{"compound": "HfSnS₃Se", "system": "two-dimensional structure", "method": "DFT (LDA)", "unit cell dimension a [Å]": 3.608, "unit-cell edge length b [Å]": 6.375, "average nearest-neighbor distance [Å]": 2.536, "thickness excluding van der Waals radii [Å]": 3.070}
{"compound": "Zn₆SSe₃Te₂", "space_group": "P3m1", "method": "PET-OMat-S+D3(BJ) (machine-learned potential)", "remark": "without LO-TO splitting", "top zone-centre optical mode [1/cm]": 315}
{"compound": "ReWS₄", "space_group": "P-6m2", "system": "same cell size and shape as TaWS₄", "method": "LDA (VWN)", "electronic density of states near the Fermi level (within about 0.2 eV) [states/eV per atom]": 0.571, "spin polarization near EF [%]": 5.13, "highest spin moment of any atom [Bohr magnetons]": 0.208}
{"compound": "hexagonal ZnSe", "system": "(0001)-plane biaxial strain: +1%", "method": "Stillinger-Weber (force field)", "ΔE vs. the undeformed cell [meV per atom]": 1.574, "average in-plane stress (tensile positive) [GPa]": 1.132}
{"compound": "CaMg₁₄Ta", "space_group": "P-6m2", "method": "DFT (LDA)", "electronic density of states near the Fermi level (within about 0.4 eV) [states/eV per atom]": 0.577}
{"compound": "KFeHf₂O₆", "space_group": "Amm2", "method": "DFT-HSE06", "remark": "not the ground state", "highest spin moment of any atom [Bohr magnetons]": 3.807}
{"compound": "Hf3ZrN4", "space_group": "Pm-3m", "method": "SevenNet-l3i5 (machine-learned potential)", "lowest optical-branch frequency at the BZ center (negative for an imaginary mode) [1/cm]": 117.3}
{"compound": "TiSiO₄", "space_group": "P6₃", "method": "DFT-PBEsol", "remark": "doubtful", "calculated Eg (direct) [eV]": 4.094}
{"compound": "CdZnHg₂Te₄", "space_group": "P-42m", "method": "DFT-PBEsol", "average volume per atom [Å3/atom]": 33}
{"compound": "Ta₃WSe₈", "space_group": "Cmmm", "method": "DFT-r2SCAN", "electronic density of states near the Fermi level (within about 0.4 eV) [states/eV per atom]": 0.558}
{"compound": "PtHg", "space_group": "P4/mmm", "method": "DFT-PBEsol", "electronic density of states near the Fermi level (within about 0.2 eV) [states/eV per atom]": 0.272, "GH [GPa]": 40.37, "polycrystalline Young's modulus (Hill) [GPa]": 112.6, "C11 [GPa]": 247.6, "C12 [GPa]": 126.3, "C13 [GPa]": 160.4}
{"compound": "Bi₂OSCl₂", "space_group": "P-4m2", "method": "PBE+D3(BJ)", "density ρ [g/cm3]": 6.861, "average nearest-neighbor distance [Å]": 2.775, "unit cell dimension a [Å]": 4.208, "lattice parameter c [Å]": 7.341, "⟨dNN⟩ (Cl site, 13-fold coordination) [Å]": 3.385}